{"formula": "Co4SiGe", "sg": "Imma", "xc": "r2SCAN", "mean atomic volume [Å3/atom]": 11.7}
{"formula": "InAl2NAs2", "sg": "Immm", "xc": "LDA", "mean atomic volume [Å3/atom]": 15.5}
{"formula": "potassium hexachloroniobate(V)", "sg": "R-3", "case": "at 8 GPa", "xc": "GAM", "mean atomic volume [Å3/atom]": 21.8}
{"formula": "RuNi2Cu", "sg": "P-6m2", "case": "+1% biaxial strain in the (11-20) plane", "xc": "PBEsol", "mean atomic volume [Å3/atom]": 11.7}